{"compound": "low-density amorphous InGaZnO4 (5.24 g/cm³)", "system": "O atom (bonded to 1 In, 1 Ga and 1 Zn; to 2 In and 1 Ga without the defect; 3.21 Å from the defect) at interstitial H (charge -1; as a hydroxyl; nearest metals Zn at 2.4 Å, Zn at 2.5 Å, Zn at 2.6 Å, In at 3.1 Å and Ga at 3.3 Å)", "method": "LAK on r2SCAN geometries", "remark": "such values missed their lab check; a learned potential made the glass; metals trap two of the electrons, and in HSE06 such forms are almost never as stable as charge +1; includes a lasting rearrangement of the glass", "¹⁷O C_Q [MHz]": 4.59}